First-principles data

a-InGaZnO4 (cooling rate 270 K/ps), O atom (bonded to 1 In, 2 Ga and 1 Zn; 2.96 Å from the defect) at interstitial H (charge -1; as H on metal; nearest metals Zn at 1.7 Å, In at 2.0 Å, Zn at 2.1 Å, Ga at 2.7 Å and Ga at 3.4 Å)
functional: DFT-r2SCAN
remark: not checked against measurements; a learned potential made the glass; usually not the lowest form at this charge; without the cell's charged background, about 0.2 eV higher per unit of positive charge; with the core hole its sign may differ
initial-state O 1s binding energy relative to the average for oxygen in the defect-free film: 0.23 eV
initial-state O 1s core-level binding energy shift relative to the same atom in the defect-free structure: 0.02 eV

amorphous indium gallium zinc oxide with an atomic ratio of In:Ga:Zn = 2:1:1, O atom (bonded to 3 In and 1 Zn; to 3 In without the defect; 3.58 Å from the defect) at an O vacancy (charge 0; the missing O was bonded to 3 In and 1 Ga; nearest metals In at 1.5 Å, In at 1.9 Å, Ga at 2.4 Å, In at 2.8 Å and Zn at 3.2 Å)
functional: DFT-r2SCAN
remark: not checked against measurements; a learned potential made the glass; includes a lasting rearrangement of the glass; with the core hole its sign may differ
initial-state O 1s binding energy relative to the average for oxygen in the defect-free film: 0.16 eV
initial-state O 1s core-level binding energy shift relative to the same atom in the defect-free structure: 0.52 eV